Simulation summary

With PBE0-D3(BJ)//ωB97X-D3(BJ), we obtain for the gas-phase reaction Mo(MeCp)(CO)2(NO) + Si(OH)4 → Mo(OSi(OH)3)(CO)2(NO) + MeCpH (second reactant: a molecular model of a silanol, in a model with no Si-H; surface modeled: silica; MeCpH: 1-methylcyclopentadiene) (remark: not checked against measurements; the new group bends back onto the metal, which a surface may not allow) a ΔH_rxn at 298 K of 111.0 kJ mol⁻¹.
Calculations on Al(C2H5)3 adsorbed on Al/Ni-terminated NiAl(110) precovered with 5.3 C2H5 per nm² (0.94 nm² cell) with r2SCAN+rVV10//rev-vdW-DF2 (remark: the same calculation in rev-vdW-DF2 missed its lab check on clean surfaces; the layer rearranges into a lower form than its reference; an adsorbed state may be short-lived; it binds differently on the clean surface) yield an adsorption energy difference from the bare surface (positive if weaker) of 0.69 eV.
With LC-ωPBE-D3(BJ)/SMD//B3LYP-D4, we obtain for the aqueous cleavage of the Si-O bond of Si(OH)2F-OSiH3 (a cluster model of SiO2) by H2O2 (keeping its O-O bond) (3 further explicit waters, etchant at 1 mol/L, associative path) (remark: this method missed its lab check; in ωB97M-V/SMD it lies below a neighboring minimum, so is no barrier from that side) a ΔG_TS1 referenced to the separate reactants (Si–O bond making and H transfer, T = 25 °C) of 47.8 kJ mol⁻¹.
With HSE06 on r2SCAN+rVV10 geometries, we obtain for a free-standing (100) slab of polar orthorhombic (Pca21) ZrO2 with 2 cation layers (c as the polar axis, uptake of 2 H2O per surface in a 26 Å² cell) (remark: the same calculation in r2SCAN+rVV10 missed its lab check) a surface energy per unit area (mean of both faces, relative to the crystal and free H2O at 0 K) of -0.01 J/m^2.
With rev-vdW-DF2, we obtain for substitutional Zn on one Si site 3.2 Å below the Si-terminated Mo3Si(110) surface (remark: this method missed its lab check on pure metals) a ΔE_sub (Zn from Zn(s), Si to Si(s)) of 1.08 eV.
Calculations on gaseous Ti(SH) (name: (sulfanyl)titanium) with ωB97M-V without VV10//ωB97X-D3(BJ) yield a μ of 3.96 D.
Calculations on an In atom (bonded to 6 O; 3.88 Å from the defect) at an O vacancy (charge 0; the missing O was bonded to 1 Ga and 2 Zn; nearest metals Ga at 1.4 Å, Zn at 1.8 Å, Zn at 1.9 Å, Ga at 2.9 Å and Ga at 3.0 Å) in amorphous InGaZnO4 quenched at 3 K/ps with r2SCAN meta-GGA (remark: not checked against measurements; a learned potential made the glass; with the core hole its sign may differ) yield an initial-state ΔBE(In 1s) vs. the In mean in the defect-free film of -0.34 eV and a defect-induced initial-state shift in the In 1s binding energy of the same atom of -0.08 eV.
Calculations on dissociation of adsorbed SiF2I into SiF2* and I* on Si-terminated NbSi2(10-12) with optB88-vdW//rev-vdW-DF2 (remark: not checked against measurements) yield an energy of reaction with all species adsorbed separately of -0.33 eV.
Calculations on the reaction Hacac → C5H7O2* + H* (by C-H scission; Hacac = acetylacetone (enol)) on bare Co(0001) (0.84 nm² cell) with r2SCAN+rVV10 yield a transition-state Bader charge of the reacting C atom of -0.13 e and a transition-state Bader charge of the reacting H atom of -0.12 e.
Calculations on the etch step H2O2(g) → H2O (near the surface, with no covalent bond to it) + O (on its neighbour Si and the site's own Si), with the surface's Si-Si (the named bond) parted (the first reaction of H2O2 near the Si-Si back bond of (*Si)2Si(OH)2; once the site has reacted with 1 H2O) on Si(111), with one H on each top Si atom (1.15 nm² cell) with RPBE//r2SCAN+rVV10 (remark: r2SCAN+rVV10 missed its lab check on barriers; another bond may react more easily) yield an activation barrier relative to the adsorbed state of 0.90 eV, a TS energy relative to separated reactants of 0.71 eV and a backward reaction barrier of 5.27 eV.
With RPBE//rev-vdW-DF2, we obtain for CH3N/C54-TiSi2(111) (Si-terminated) (remark: the same calculation in rev-vdW-DF2 missed its lab check) a formation energy relative to CH4(g), NH3(g) and H2(g) of 1.10 eV.
With r2SCAN+rVV10, we obtain for the reaction [C4H11NSi]H* + RuO4 → [C4H11NSi]ORuO2(OH)* at a full inhibitor layer of bis(dimethylamino)dimethylsilane (bound by SiMe2(NMe2)2 + H* → SiC4H12N* + C2H7N; 0.7 per nm²) on SiOCH, modeled as methylated amorphous SiO2 with 2.8 Si-CH3 and 1.4 OH per nm² (simulation cell cross-section 1.45 nm²) (remark: not checked against measurements; one patch of a glass that a learned potential made; the slab may have a lower form) a TS energy relative to separated reactants of -0.18 eV, an activation energy from the adsorbed state of 0.38 eV and an adsorbed-product state energy with respect to the isolated reactants of -1.50 eV.